diamond cubic Si [Fd-3m], N on Si's site next to Sb on Si's site
functional: HSE06
net spin moment (charge 0): 0 μB

4H-CSi, F(i)-C(i)
functional: HSE06
net spin moment (charge -2): 1 μB
net spin moment (charge -3): 0 μB

wurtzite GaN [P63mc], Zn on Ga's site next to interstitial F
functional: HSE06
remark: Zn_Ga–F_i(+1) can rearrange into a lower defect; Zn_Ga–F_i can rearrange into a lower defect
net spin moment (charge +1): 1 μB

baddeleyite (O2Zr), Si(Zr)-Nb(Zr)
functional: HSE06
net spin moment (charge +2): 1 μB
net spin moment (charge +1): 0 μB
net spin moment (charge 0): 1 μB
net spin moment (charge -1): 2 μB
net spin moment (charge -3): 2 μB

2H-MoS2 [P6_3/mmc, No. 194], v(S)-Ti(Mo)
functional: HSE06
net spin moment (charge -1): 1 μB
net spin moment (charge -2): 0 μB

α-Al2O3 [R-3c], N on O's site next to a vacancy of Al
functional: HSE06
remark: N_O–v_Al(+2) can rearrange into a lower defect; N_O–v_Al can rearrange into a lower defect
net spin moment (charge +2): 0 μB

cubic Y2O3 [Ia-3], vacancy of O next to interstitial H
functional: HSE06
net spin moment (charge +3): 0 μB
net spin moment (charge -1): 0 μB
net spin moment (charge -2): 1 μB

monoclinic HfO2 [P2_1/c, No. 14], Sc(Hf)
functional: HSE06
remark: the host may rearrange around Sc_Hf(+1)
net spin moment (charge +1): 2 μB